Task: estimate the r²SCAN result for a Zn atom (bonded to 4 O; 2.72 Å from the defect) at an O vacancy holding one H (charge -1; as H on metal; the missing O was bonded to 1 In, 1 Ga and 1 Zn; nearest metals Ga at 1.8 Å, Zn at 2.1 Å, In at 2.6 Å, Zn at 2.7 Å and Zn at 3.3 Å) in amorphous InGaZnO4 (remark: such values missed their lab check; a learned potential made the glass; it may ionize in a larger cell; metals trap two of the electrons, and in HSE06 such forms are almost never as stable as charge +1; includes a lasting rearrangement of the glass; the sign means little, as η is near 1).
Answer: C_Q(⁶⁷Zn) -19.0 MHz and asymmetry η_Q of the quadrupole coupling tensor 0.91

Task: estimate the ωB97M-V//ωB97X-D3(BJ) result for the electron-induced dipolar dissociation of gaseous NbO2Cl into O⁻ and NbOCl⁺ (remark: not checked against measurements).
Answer: 0 K thermochemical threshold energy 13.02 eV

Q: What does B2GP-PLYP-D3(BJ)//ωB97X-D3(BJ) give for the electron-induced heterolytic dissociation Pt(CO)2(PH3) → Pt(CO)2⁻ + PH3⁺ in the gas phase (remark: not checked against measurements)?
A: The 0 K thermochemical threshold energy is 9.79 eV.

Task: estimate the r²SCAN result for diffusion of the N_{O}-v_{O} complex in theta-aluminum(III) oxide (space group #12) (path: the lowest for long-range travel along one line, charge +1) (remark: a rival form or path lies close; not checked against measurements).
Answer: migration barrier at a hydrostatic volumetric strain of -1.5% 2.883 eV, migration barrier at a hydrostatic volumetric strain of +1.5% 2.983 eV, migration barrier E_m (ε_biaxial = -2%, (001) plane) 2.566 eV, migration barrier E_m (ε_biaxial = +2%, (001) plane) 3.256 eV, hopping barrier at ε = -1% under uniaxial stress σ ∥ [100] 2.667 eV and hopping barrier at ε = +1% under uniaxial stress σ ∥ [100] 3.208 eV

Q: What does RPBE//PBE0-D3(BJ) give for the gas-phase reaction Nb2(CH3O)10 → 2 Nb(CH3O)5 (remark: not checked against measurements)?
A: The reaction enthalpy for dissociation at 298 K is -2.5 kJ mol⁻¹.

Q: What does r2SCAN+rVV10 give for (1-ethyl-1,4-cyclohexadiene)(ethylbenzene)ruthenium adsorbed on a full inhibitor layer of acetic acid (bound by AcOH + OH* → C2H3O2* + H2O; 0.7 per nm²) on methylated a-SiO2 slab modeling SiOCH, bearing 2.8 Si-CH3 groups and 1.4 OH groups per nm² (1.45 nm² cell) (remark: not checked against measurements; crowded by its periodic images; one patch of a glass that a learned potential made; the slab may have a lower form)?
A: The energy change on adsorption of the intact molecule (negative if bound) is -0.79 eV.

Task: estimate the ωB97X-D3(BJ) result for gaseous CF2ClBr⁺ (doublet, cation of: bromochlorodifluoromethane).
Answer: zero-point energy 0.343 eV, lowest harmonic frequency 196 cm⁻¹ and highest normal-mode frequency (harmonic) 1361 cm⁻¹

Q: What does PBE0-D3(BJ)//ωB97X-D3(BJ) give for the electron-induced dipolar dissociation of gaseous PH3 into H⁻ and PH2⁺ (remark: not checked against measurements)?
A: The 0 K thermochemical threshold energy is 12.77 eV.

Task: estimate the rev-vdW-DF2 result for the reaction SiI3N(C(CH3)(NCH(CH3)2))(CH(CH3)2)* → SiI2N(C(CH3)(NCH(CH3)2))(CH(CH3)2)* + I* on Si-terminated CoSi2(111) (remark: this method missed its lab check).
Answer: E_a,app (from the gas-phase reactant) -0.08 eV

Task: estimate the r2SCAN+rVV10 on rev-vdW-DF2 geometries result for an ordered monolayer of the sulfonic acid C4H10O3S (R-SO3H → RSO3* + ½ H2, R = butyl) on bare Co(0001) (remark: this kind of calculation missed its lab check).
Answer: grafting density σ with minimum energy per molecule (σ = 3.17, 3.81 or 4.76) 3.17 molecules/nm²

Task: estimate the r2SCAN + harmonic transition-state theory result for near-interface O vacancy in GeO2/Ge(001) (2.1 Å into the amorphous GeO2 from interface 1, total charge 0, reaction: Ge-Ge + H2 → Ge-H + H-Ge) (remark: one path at one site in one model; may include a change elsewhere in the stack; only H's modes are counted; no tunnelling; not checked against measurements).
Answer: k_f,H/k_f,D at 125 °C 2.4, k_f,H/k_f,D at 400 °C 2.2, hydrogen-to-deuterium isotope effect on the backward reaction rate at 125 °C 2.6 and hydrogen-to-deuterium isotope effect on the backward reaction rate at 400 °C 1.9

Q: What does HISS give for self-trapped holes (a peroxide at charge +2) in amorphous In-Ga oxide (In:Ga = 1:2) (mean over sites at the top of the valence band, Fermi level at the conduction band minimum, against the perfect film) (remark: a learned potential made the glass; not checked against measurements, and a related check on crystals missed)?
A: The defect formation energy, q = +2 is 4.46 eV.

Q: What does r2SCAN+rVV10 give for the reaction Zr(py)* + pyridine(g) → Zr(py)2* (py = pyridine) at the added Zr atom (originally bonded to 6 F) on β-ZrF4(100) with one added ZrF4 unit (1.54 nm² cell) (remark: not checked against measurements; a state may be metastable; crowded by its periodic images)?
A: The ΔE_uptake of the ligand is -1.42 eV.

Q: What does HSE give for an O atom (bonded to 2 Si at 1.60 to 1.64 Å with an angle of 143°; 3.0 Å from the defect's centre; 1.7 Å into the amorphous SiO2 from the interface at the C face (000-1) of 4H-SiC) at interstitial H (charge +1; at the interface at the C face (000-1) of 4H-SiC) in a stack of 4H-SiC slab with SiO2-covered polar surfaces (remark: one small model of the interface)?
A: The ground-state IAO charge of O is -0.90 e.

Q: What does r2SCAN+rVV10 give for the etch step *TiF3 + *F → TiF4(g) (the Ti is an adatom, and takes F from the terrace) on Ti(0001) with its terrace covered by 3.4 F per nm² (1.19 nm² cell) (remark: not checked against measurements; a higher saddle may lie on the way; r2SCAN+rVV10's magnetism here may be an artefact)?
A: The barrier height is 0.55 eV, the transition-state energy relative to the adsorbed products is 0.23 eV and the E_a,overall (largest rise from any state to a later one, incl. desorption) is 4.24 eV.

Q: What does transition-state theory on ωB97M-V//r2SCAN+rVV10 give for the reaction MoCl5 → MoCl4* + Cl* on monoclinic ZrO2(-111), hydroxylated (4.5 bridging OH per nm²) (1.33 nm² cell, gas at 10 Pa) (remark: r2SCAN+rVV10 missed its lab check on sticking probabilities; an unconfirmed saddle; other bonds change too; the saddle may be that of another motion; with estimated vibrations)?
A: The log10(k_−1/s⁻¹) for the reverse step at 250 °C is 5.8.